| Compound | Space group | System | Functional | Remark | Result |
|---|---|---|---|---|---|
| dangling bond on a Ga atom back-bonded to two As and one O, near the interface between Al2O3 and GaAs(001) terminated by Ga | - | 0.5 Å into the GaAs from interface 2, the lower cation-terminated (001) face of GaAs against Al2O3, total charge 0, reaction: Ga• + HF → Ga-F + H | DFT (r2SCAN) | one path at one site in one model; the released atom ends up bonded, not free; not checked against measurements | ΔE_IS vs. DB⁰ + HF(g) 0.00 eV; relative energy of the transition state (zero: separated neutral dangling bond and HF gas molecule) 0.12 eV; reaction energy ΔE_r with non-interacting reactants and non-interacting products 0.36 eV |
| amorphous Si3N4 with surface densities of 4.3 NH2 and 4.3 NH per nm² | - | reaction Mo(MeCp)(CO)2(NO) → Mo(MeCp)(CO)(NO)* + CO (Mo(MeCp)(CO)2(NO) = dicarbonyl(methylcyclopentadienyl)(nitrosyl)molybdenum) at a full inhibitor layer of acetic acid (bound by AcOH + NH2* → C2H3O2* + NH3; 4.3 per nm²), less one molecule per cell,, 1.16 nm² surface unit cell, gas-phase pressure of 10 Pa | transition-state theory on r2SCAN+rVV10 | not checked against measurements; its edge-sharing tetrahedra may be unusually reactive; one patch of a glass that a learned potential made; the slab has a lower form; with estimated vibrations | log10 of the site-normalized net reaction rate in s⁻¹ at 150 °C, with competing channels neglected -14.3; log10 of the site-normalized net reaction rate in s⁻¹ at 250 °C, with competing channels neglected -11.9; log10 of the site-normalized net reaction rate in s⁻¹ at 350 °C, with competing channels neglected -10.3 |
| cubic-derived (Fm-3m) HfO2 (110) film with 7 layers of metal ions and vacuum on both sides | - | both faces clean, not allowed to lower its symmetry | r2SCAN+rVV10 | not checked against measurements | bulk energy of the parent phase with respect to monoclinic P21/c bulk 203.1 meV per cation |
| Al in place of one Ru atom in the top plane of the Ru(10-11) surface | - | - | rev-vdW-DF2 | this method missed its lab check on pure metals | substitutional formation energy E_form (Al supplied by solid aluminum, Ru removed to solid ruthenium) -1.75 eV; solute segregation energy (zero at the corresponding site 4.4 Å deep, negative where this site is more stable) -1.13 eV |
| gas-phase elimination of atomic oxygen from PO2(OH)⁺ yielding PO(OH)⁺ | - | - | ωB97M-V//ωB97X-D3(BJ) | not checked against measurements | dissociation energy at 0 K 3.88 eV |
| glassy InGaZnO4 | - | In atom (neighbours O at 2.07, 2.09, 2.18, 2.23 and 2.59 Å; H at 1.83 Å; nearest metal Ga at 3.11 Å; 1.83 Å from the defect) at interstitial H (charge -1; as H on metal; nearest metals In at 1.8 Å, Zn at 2.0 Å, In at 2.2 Å, In at 2.7 Å and Zn at 2.8 Å) | HSE06 on r2SCAN geometries | such values missed their lab check, which had only other elements; a learned potential made the glass; usually not the lowest form at this charge; the sign means little, as η is near 1 | C_Q(¹¹⁵In) 297 MHz; quadrupole asymmetry parameter η 0.90 |
| SiO2 glass of ordinary density modelled by the bond-switching method | - | reaction Si-O + H2O → Si-OH + H-O of one molecule with one Si-O bond, one representative site, d(Si–O) = 1.62 Å, ∠Si–O–Si = 157°, attacked Si bound to 4 O, leaving O to 2 Si | PBE0-D3(BJ) on r2SCAN+rVV10 geometries | not checked against measurements; the glass is a bond-switching model | energy of the pre-reaction complex relative to the gas-phase molecule and the bare glass -0.30 eV |
| gas-phase dissociative ionization e⁻ + AlMe2(SMe) → AlMe2⁺ + SMe + 2 e⁻ | - | - | PBE0-D3(BJ)//ωB97X-D3(BJ) | not checked against measurements | thermodynamic energy threshold E_thr at 0 K 10.00 eV |
| otherwise clean GaAs(001)-β2(2×4) | - | reaction H2(g) + CH3* → H* + CH4(g) (exchange with a surface group; the molecule's H atom bonds to the surface group's C atom, and the rest of the molecule stays on the surface) at a surface Ga atom at the trench's edge, a neighbouring As bears H, 2.55 nm² cell | transition-state theory on r2SCAN+rVV10 | not checked against measurements | lg(r/s⁻¹) per free surface site, gas → TS, 1 Torr, 400 °C -12.3; lg(r/s⁻¹) per free surface site, gas → TS, 1 Torr, 550 °C -9.3; lg(r/s⁻¹) per free surface site, gas → TS, 1 Torr, 700 °C -7.3 |
| first transition state in the aqueous cleavage of the Si-N bond of SiH(NH2)2-NHSiH3 (a cluster model of hydrogen-rich nitride or polysilazane) by OH⁻ | - | 3 further explicit waters, etchant at 1 mol/L, associative path; at this point: Si-O forms | ωB97M-V/SMD//B3LYP-D4 | - | WBI of the Si–N bond to the leaving group 0.75; central Si atomic charge (IAO) 1.49 e; net atomic charge of the leaving N from IAO population analysis -1.19 e; Si-O Wiberg bond order (forming bond) 0.16 |
| 4H-SiC | P63mc | F on C's site next to interstitial O, in its lowest form at each charge | DFT (r2SCAN) | not checked against measurements | relaxation volume in charge state 0 10.6 Å³; biaxial strain coefficient of the formation energy, (001) plane, tensile strain positive, charge state q = 0 -306 meV/%; strain derivative of the defect formation energy for uniaxial stress along [100] (tensile strain positive), charge state 0, minimum over defect orientations -139 meV/%; maximum ∂E_form/∂ε over orientations, uniaxial tension along [100] with lateral relaxation, charge state 0 -88 meV/% |
| RuAl (CsCl prototype), Σ5 (210)[001] symmetric tilt grain boundary, interstitial B | - | one segregated atom for every 1.19 nm² of boundary | DFT-PBEsol | not checked against measurements | E_seg at the most stable site, relative to a bulk RuAl interstitial site (negative = bound) -1.34 eV |
| beta-Ga2O3 | C2/m | Er on Ga's site, octahedral Ga site, neutral, averaged over directions | HSE06 (partly with r2SCAN force constants) + T-matrix and Boltzmann transport | the same calculation in r2SCAN missed its lab check | defect density required to reduce the lattice thermal conductivity by 10% at 300 K 2.8e+19 per cm³; defect density required to reduce the lattice thermal conductivity by 50% at 300 K 7.3e+20 per cm³ |
| aqueous Si–Ge cleavage reaction between HF2⁻ and Si(OSiH3)2(GeH3)-GeH3 (a molecular model of SiGe with a native oxide overlayer) | - | 3 extra explicit H2O, [etchant] = 1 M, associative pathway | LC-ωPBE-D3(BJ)/SMD//B3LYP-D4 | this method missed its lab check | G(product complex) − G(separated reactants) at 25 °C -85.6 kJ mol⁻¹ |
| gas-phase dissociative attachment (e + Sn(SiH3)3 → SiH3⁻ + Sn(SiH3)2) | - | - | ωB97M-V//ωB97X-D3(BJ) | not checked against measurements | thermodynamic energy threshold E_thr at 0 K 0.54 eV |
| the reaction Ti(N(CH3)2)2(NH2)Cl2* → Ti(N(CH3)2)2(HCl)(NH)Cl* on N/Ti-terminated TiN(100) | - | - | r2SCAN+rVV10//rev-vdW-DF2 | the same calculation in rev-vdW-DF2 missed its lab check; only an estimate, as no saddle converged | activation barrier relative to the adsorbed reactant 1.65 eV |
| a-HfO2/a-InGaZnO4 stack | - | O atom (bonded to 1 Ga at 1.81 Å, 1 Zn at 1.98 Å and 1 In at 2.11 Å; 6.5 Å into the amorphous InGaZnO4 from the interface) in a stack | r2SCAN ΔSCF on HSE06 geometries | atoms' shifts narrowly missed their lab check; one small model of the interface | O 1s XPS peak shift towards higher binding energy from the average position inside the amorphous InGaZnO4 0.19 eV |
| a shorted capacitor of tetragonal (P4mm) PbTiO3 (001) between SrO-ended SrRuO3(001) electrodes | - | 17 cation planes thick, ending in TiO2, at -2% biaxial strain, cubic perovskite SrRuO3 strained to fit the film, abrupt single-domain model, at the interface that the polarization points away from | r2SCAN+rVV10 | not checked against measurements | Ti(film)–O(electrode) contacts per unit interface area 6.9 per nm²; shortest Ti(film)–O(electrode) distance 2.38 Å; ⟨d⟩ of Ti(film)–O(electrode) contacts 2.38 Å; O(film)–Sr(electrode) contacts per unit interface area 27.7 per nm²; shortest O(film)–Sr(electrode) distance 2.56 Å; ⟨d⟩ of O(film)–Sr(electrode) contacts 2.56 Å |
| CO-precovered Rh(111) (4.0 CO per nm²) with adsorbed RhCl | - | periodic surface cell of 1.01 square nanometres | rev-vdW-DF2 | - | d_min(Rh_ads-Rh_surf) 2.53 Å; d_min(Cl–Rh), adsorbate Cl to surface Rh 2.40 Å; Rh–Cl bond distance in the adsorbate 2.28 Å |
| Si(100)-(2×1), with one Cl on each dimer atom | - | inhibitor layer of butanethiol (bound by BuSH + Cl* → C4H9S* + HCl), 1.18 nm² cell | HSE06-D3(BJ)//r2SCAN+rVV10 | r2SCAN+rVV10 missed its lab check on layers' densities and losses; the full layer is unfavourable at 200 °C and 100 Pa; this layer may not form | incremental reaction energy per molecule from 5.9 to 6.8 molecules per nm² 0.14 eV |
| NbAl3 | I4/mmm | H trapped at a vacancy of Al, the lowest of the inequivalent Al sites, H next to 2 Nb and 2 Al, including the vacancy's formation, H taken from H2 gas, removed Al referred to the pure element | RPBE on rescaled r2SCAN geometries | not checked against measurements; it has a very soft mode at the vacancy, so its vibrations are rough | heat of solution with the ZPE correction calculated in r2SCAN 1.92 eV |
| (110) facet of CuI | - | reaction Cu* + I* + HNMe2(g) → Cu vacancy + Cu(NMe2)(g) + HI(g) at a top Cu atom (originally bonded to 3 I), in-plane supercell area: 1.52 nm2 | ωB97M-V//r2SCAN+rVV10 | r2SCAN+rVV10 missed its lab check on which materials etch; includes a rearrangement of the surface; the vacancy's form may be peculiar to r2SCAN+rVV10 | total reaction energy per atom removed 6.06 eV |
| Mg and Zr co-doped wurtzite Al0.75Sc0.25N (8.33% and 8.33% of cation sites, respectively) | - | single-domain, fully relaxed Al28Sc12Zr4Mg4N48 supercell, one special quasi-random structure | DFT-PBEsol | the same calculation in r2SCAN+rVV10 missed its lab check | piezoelectric charge constant d33 44.1 pm/V; piezoelectric charge constant d31 -15.6 pm/V; piezoelectric charge constant d15 -2.7 pm/V; clamped-film piezoelectric coefficient d33,f along c 18.74 pm/V |
| the second intermediate in the aqueous cleavage of the Si-O bond of SiF3-OB(OH)3⁻ (a cluster model of borosilicate glass) by HF with H3O⁺ | - | 3 further explicit waters, etchant at 1 mol/L, its parts already together, associative path; at this point: adduct | B3LYP-D4/C-PCM | - | interatomic distance r(Si-O) for the bond to the departing group 1.691 Å |
| amorphous indium gallium zinc oxide with an atomic ratio of In:Ga:Zn = 2:1:1 | - | 18 Ga atoms, undefected host, quenched structure no. 1 | LAK on r2SCAN geometries | such values missed their lab check; a learned potential made the glass | mean absolute ⁷¹Ga NQCC (C_Q) over all Ga nuclei 16.6 MHz; magnitude of the ⁷¹Ga quadrupole coupling constant C_Q averaged over the 11 atoms with 4 O nearest neighbors 16.8 MHz; magnitude of the ⁷¹Ga quadrupole coupling constant C_Q averaged over the 6 atoms with 5 O nearest neighbors 17.5 MHz |
| gaseous AlMeBr⁻ | - | singlet, anion of: bromo(methyl)aluminium | ωB97X-D3(BJ) | - | Al Hirshfeld charge -0.16 e; q_Hirshfeld(CH₃) -0.39 e; Br Hirshfeld charge -0.45 e |
| solid Ta(NMe2)4Cl | - | P21/c molecular crystal with 4 formula units in the primitive unit cell | r2SCAN-D4//rev-vdW-DF2 | the same calculation in rev-vdW-DF2 missed its lab check on differences between like compounds | static energy of sublimation ΔE_sub, phonons and molecular vibrations excluded 91.6 kJ mol⁻¹; sublimation enthalpy at 298 K, estimated as the static lattice energy magnitude minus 2RT 86.6 kJ mol⁻¹; D4 dispersion correction to the static sublimation energy 55.1 kJ mol⁻¹ |
| decomposition of adsorbed Ir(cyclo[CCHCHCHCH])(CO)2 to adsorbed Ir(CO)2 and adsorbed cyclo[CCHCHCHCH] on the Al/Ir termination of IrAl(110) | - | - | rev-vdW-DF2 | this method puts whole depositions too far uphill | ΔE of reaction with adsorbates at infinite separation 0.54 eV |
| gas-phase reaction SiMeCl3 + NH3 → SiMeCl2(NH2) + HCl | - | - | transition-state theory on PBE0-D3(BJ) | not checked against measurements; the barrier from the reactants' complex may be much higher | decadic logarithm of the rate per molecule (s⁻¹) at T = 200 °C with 100 Pa of the co-reactant -3.0; decadic logarithm of the rate per molecule (s⁻¹) at T = 300 °C with 100 Pa of the co-reactant -2.0; decadic logarithm of the rate per molecule (s⁻¹) at T = 400 °C with 100 Pa of the co-reactant -1.3 |
| monoclinic ZrO2 | - | F-H pair (F(O)–H(i)), global-minimum configuration found for each charge state | DD-r2SCAN | the pair may not be bound; not checked against measurements | charge-state +2 relaxation volume, Fermi level pinned to the valence band edge -1.1 Å³; relaxation volume for q = +2, E_F at the CBM -0.4 Å³; strain derivative of the defect formation energy, dE_f/dε, for biaxial tension in the (001) plane, q = +2, E_F at the VBM -24 meV/%; strain derivative of the defect formation energy under uniaxial tension along [100], charge state +2, Fermi level at the VBM 65 meV/% |
| gas-phase dissociative ionization e⁻ + ZnEtF → ZnEt⁺ + F + 2 e⁻ | - | - | PBE0-D3(BJ)//ωB97X-D3(BJ) | not checked against measurements | thermodynamic energy threshold E_thr at 0 K 12.29 eV |
| Cu2O(100) with 5.6 bridging OH per nm² (a model of copper's native oxide) | - | reaction C4H12NOSi* + H2O → C4H13NOSi + OH* at a full inhibitor layer of bis(dimethylamino)dimethylsilane (bound by SiMe2(NMe2)2 + H* → SiC4H12N* + C2H7N; 1.4 per nm²), 1.43 nm² cell | HSE06-D3(BJ)//r2SCAN+rVV10 | r2SCAN+rVV10 missed its lab check on layers' densities and losses | energy of the adsorbed products relative to the separated reactants 1.25 eV; ΔE_r for non-interacting reactants going to non-interacting products 1.03 eV; gaseous product desorption energy -0.22 eV |